r2SCAN run on AgGaTeSe (space group I212121) finished: formation energy per atom = -0.4 eV atom⁻¹
HSE06 run on Ga2S2Se (space group I41md), Hg replacing Ga, 1 in every 12 substituted (remark: doubtful: it includes the strain energy of another functional's geometry) finished: ΔE_sub = 2.7 eV
MS-B86bl run on Mo2CrRuN4 (space group P3m1) finished: average DOS within approximately ±0.2 eV of the Fermi level = 0.618 states/eV per atom
r2SCAN+D3(BJ) run on Ca3PdGe3 (space group Cmcm), neutral C in an interstitial position, 28-atom supercell finished: average DOS within approximately ±0.4 eV of the Fermi level = 0.296 states/eV per atom
BEEF-vdW run on BaZnP(010) surface (space group C2/m), thickness t = 12.5 Å finished: CBM depth below vacuum = 2.8 eV
r2SCAN run on Cu2ZnGaTe4 (space group I-42m), neutral Cu on the Zn site, 32-atom supercell finished: avg. 1NN radial relaxation around the defect (+ outward, − inward) = -0.078 Å, maximum host-atom displacement Δr_max = 0.078 Å
WC run on Ti2NiAl3, slab model of the (10-10) surface, roughly 9 angstroms thick, using the ordered phase's crystallographic axes, outermost aluminum atoms replaced by platinum (remark: doubtful) finished: total magnetic moment per atom = 0.1 Bohr magnetons per atom
SevenNet-0 (machine-learned potential) run on VIr2Se6 (space group C2/m) finished: θ_D from the mean sound velocity = 229.8 K
HSE06 run on Sc4Ni2ZnGa(10-10) surface (space group R-3m), thickness t = 3.9 Å (remark: doubtful: it includes the strain energy of another functional's geometry) finished: surface formation energy = 1.5 J m⁻²
r2SCAN-L run on CdZn3S3Se (space group Pmm2), neutral Zn vacancy (site 3 of 3), 32-atom supercell (remark: doubtful: the moment doesn't fit the electron count, so bands are partly filled on this k-mesh) finished: M_tot per cell = 1.711 μ_B, maximum local spin moment = 0.187 μ_B
HSE06 run on Ni2Cu (space group I41/amd), (001) surface, 10.5 Å film (remark: doubtful: it includes the strain energy of another functional's geometry) finished: surface formation energy = 0.6 J m⁻²
rev-vdW-DF2 run on NiTcBr6 (space group P-31m) (remark: doubtful: the run may have ended in a false, metastable or unconverged electronic or spin state) finished: maximum local spin moment = 1.253 μ_B
mTASK run on Bi3Sb3S2Te7 (space group P1) finished: m_e* = 0.66 m₀
r2SCAN run on LaIrAl(010) surface (space group Pnma), thickness t = 6.4 Å finished: average DOS within approximately ±0.2 eV of the Fermi level = 0.530 states/eV per atom
PBEsol run on NbFeIrAl (space group F-43m), neutral Nb vacancy, 32-atom cell, from the pure elements finished: formation energy = 2.4 eV
PBEsol run on MgYScAl (space group F-43m), neutral Y-on-Al antisite, 32-atom cell finished: average DOS within approximately ±0.4 eV of the Fermi level = 0.829 states/eV per atom
r2SCAN+D3(BJ) run on Cu2STe (space group P4mm), 2D sheet, 1-layer-thick film (remark: doubtful) finished: average DOS within approximately ±0.2 eV of the Fermi level = 0.492 states/eV per atom
PET-OMAD-S (machine-learned potential) run on Y4SnN2S (space group P-6m2), neutral Y vacancy (site 1 of 2), 32-atom supercell, elemental reference states finished: formation energy = 3.3 eV
PET-MAD-S 1.6 (machine-learned potential) run on YRhZn (space group P31m), neutral Rh on the Y site, 27-atom supercell, elemental reference states finished: formation energy = 2.6 eV
r2SCAN run on TiW2NbO8(010) surface (space group Imm2), thickness t = 3.4 Å finished: surface formation energy = 1.2 J m⁻²
LDA run on Pb2FeBiO6 (space group C2/m), (010) surface, 5.7 Å film (remark: not the ground state) finished: CBM depth below vacuum = 4.6 eV
r2SCAN run on PdZnF6 (space group R-3), Ga replacing Zn, 1 in every 4 substituted finished: M_tot per cell = 1 μ_B, maximum local spin moment = 0.239 μ_B
r2SCAN run on ZrTa2NbN4 (space group P-6m2), (11-20) surface, 7.5 Å film finished: vacuum work function = 4.0 eV
r2SCAN run on In2PbF4, neutral Pb on the In site in a sheet, 28-atom supercell finished: z_max − z_min of the atomic positions = 5.906 Å, avg. 1NN radial relaxation around the defect (+ outward, − inward) = -0.039 Å, maximum host-atom displacement Δr_max = 0.091 Å
r2SCAN-L run on Mg2Sc6O (space group Fm-3m), Ni replacing Mg, 1 in every 8 substituted finished: average DOS within approximately ±0.4 eV of the Fermi level = 1.109 states/eV per atom
r2SCAN+D3(BJ)-ATM+SOC run on CdHg2Te3(010) surface (space group Cc), thickness t = 20.7 Å (remark: doubtful: it includes the strain energy of another functional's geometry) finished: surface formation energy = 0.3 J m⁻²
BEEF-vdW run on Zr2SbP(11-20) surface (space group P63/mmc), thickness t = 5.7 Å finished: calculated band gap = 0.0 eV
HSE06 run on Sn2HgSeTe2 (space group C2) finished: volume = 29 Å³ per atom
PBEsol run on BaSrVO4 (space group Cmcm) finished: average DOS within approximately ±0.4 eV of the Fermi level = 0.322 states/eV per atom, spin polarization P close to the Fermi level = 69.90 %, maximum local spin moment = 0.716 μ_B, Sr2VO4–Ba2VO4 mixing energy (I4/mmm endmembers as reference) = 14.40 meV/atom
PET-OMat-S (machine-learned potential) run on TaV3Mo4 (space group Pmmm), Ti substituting for V (site 1 of 2), 1 in 12 finished: ΔE_sub = 0.2 eV
r2SCAN-L run on Ti3Cu3O (space group Fd-3m), S replacing O, 1 in every 4 substituted (remark: doubtful: the average over energy may be far from the value at the Fermi level itself, and can even change the other way) finished: average DOS within approximately ±0.4 eV of the Fermi level = 0.920 states/eV per atom
mBEEF run on Sn2PtSe6 (space group C2/m) (remark: doubtful: it includes the strain energy of another functional's geometry) finished: formation energy per atom = -0.4 eV atom⁻¹